| formula | case | functional | remark | size of the quadrupole coupling C_Q of ²H (mean over 8 sites) [MHz] | size of the quadrupole coupling C_Q of ²H (lowest of 8 sites) [MHz] | size of the quadrupole coupling C_Q of ²H (highest of 8 sites) [MHz] | scatter (1σ) of the size of the quadrupole coupling C_Q of ²H (over 8 sites) [MHz] |
|---|---|---|---|---|---|---|---|
| InGaZnO4 (amorphous, quench rate = 270 K/ps) | hydroxyl's H at an O vacancy holding two H (charge +2) | HSE06 on r²SCAN geometries | such values missed their lab check, which had only other elements; a learned potential made the glass; some sites include a lasting rearrangement of the glass | 0.252 | 0.221 | 0.268 | 0.019 |